Simulation summary

Formula; System; Theory; Remark; Result
reaction Rh(hfac)(CO)2* → Rh(CO)2* + hfac* on Rh(211) precovered with 1.1 hfac per nm²; 1.78 nm² cell, hfac: hexafluoroacetylacetonate; r2SCAN+rVV10//rev-vdW-DF2; "the same calculation in rev-vdW-DF2 missed its lab check on clean surfaces' barriers; DFT didn't follow the whole path; the slab's lower magnetic state isn't used"; "energy barrier for the surface reaction from the adsorbed initial state 1.81 eV; ETS relative to the gas-phase reactant -2.52 eV"
HCHO* → HCO* + H* on Mo(110) precovered with 8.9 Cl/nm²; A = 1.12 nm²; rev-vdW-DF2; "this method missed its lab check on clean surfaces' barriers; the layer rearranges into a higher form than its reference, and a lower one may exist"; "energy barrier for the surface reaction from the adsorbed initial state 0.59 eV; transition-state energy relative to the separately adsorbed products 0.75 eV; ΔΔE_TS (covered − clean, each vs. gas phase) 1.89 eV"
formation of IrH(CO)3* and CO* from IrH(CO)4* on iridium (111) precovered with NH at an areal density of 5.8 × 10¹⁴ cm⁻²; A = 1.03 nm²; RPBE//rev-vdW-DF2; "the layer rearranges into a higher form than its reference, and a lower one may exist; an adsorbed state may be short-lived; an earlier saddle may be higher; the top lies below the separated reactants or products"; energy barrier for the surface reaction from the adsorbed initial state -0.07 eV
CH3OH* → CH3O* + H* on Ru(0001) precovered with 2.9 PF3/nm²; A = 1.02 nm²; r2SCAN+rVV10//rev-vdW-DF2; the same calculation in rev-vdW-DF2 missed its lab check on clean surfaces' barriers; "energy barrier for the surface reaction from the adsorbed initial state 0.97 eV; transition-state energy relative to the separately adsorbed products 1.52 eV; ΔΔE_TS (covered − clean, each vs. gas phase) 0.00 eV"